[DFT (PBE)] WSSe, sheet: ionization energy = 5.3 eV
[DFT (r2SCAN)] TiGe (space group P6_3/mmc), started as P63/mmc: density of states N(E) averaged over approximately EF ± 0.2 eV = 0.252 states/eV per atom, average electron speed at the Fermi level = 3.540 10⁵ m/s
[HSE06@PBE] Ga3P2N (space group Cc), +2% uniaxial strain along [100]: computed minimum vertical band gap = 1.829 eV
[PW91] NiCu3 (space group Pm-3m): computed band gap = 0.0 eV [experiment: Cu0.75Ni0.25 (alloy, Fm-3m): band gap 0 eV (metallic, no gap)]